1. bond-breaking step that turns adsorbed COOH into adsorbed CO2 plus hydrogen adatom on N/Ti-terminated TiN(100): optB88-vdW//rev-vdW-DF2 (remark: the same calculation in rev-vdW-DF2 missed its lab check) activation barrier from the adsorbed reactant 1.08 eV
2. face-centered cubic Co, S_Co center: RPBE (remark: this method missed its lab check) relaxation volume 1.0 Å³, slope of the formation energy with tensile biaxial strain in the (111) plane -18 meV/%, slope of the formation energy with tensile strain under uniaxial stress along [100] -3 meV/%